Simulation summary

Fe3CoNi(11-20) slab (R3m), 7.4 Å thick layer | EAM (force field) (remark: not the ground state) | surface energy γ: 1.87 J m-2
ZnVO3 (P-1), (001) surface, 10.0 Å film | MS1 (remark: doubtful: it includes the strain energy of another functional's geometry) | surface energy γ: 0.51 J m-2